DFT results

compound	case	method	remark	result
extra O atom at an interstitial site near the amorphous Al2O3/amorphous InGa3Zn2O8 interface	5.4 Å into the amorphous Al2O3 from interface 1, bonded to 1 Al + 1 O at charge 0, bonded to 3 Al at charge -2	r2SCAN	one site in one model; the same calculation in HSE06 missed its lab check	0/-2 trap level above the valence band edge of amorphous InGa3Zn2O8 1.01 eV
extra O atom at an interstitial site near the amorphous HfO2/amorphous InGa3Zn2O8 interface	0.3 Å into the amorphous InGa3Zn2O8 from interface 1, bonded to 1 O + 2 Zn at charge +1, bonded to 2 Hf + 2 Zn at charge -2	HSE06	one site in one model; the glass itself may hold the carrier; includes a wider rearrangement of the stack; this method missed its lab check	0/-2 trap level above the valence band edge of amorphous InGa3Zn2O8 1.94 eV; trap depth below the conduction band of amorphous InGa3Zn2O8, 0/-2 transition 0.92 eV; 0/-2 trap level above the valence band edge of amorphous HfO2 1.38 eV; trap depth below the conduction band of amorphous HfO2, 0/-2 transition 4.17 eV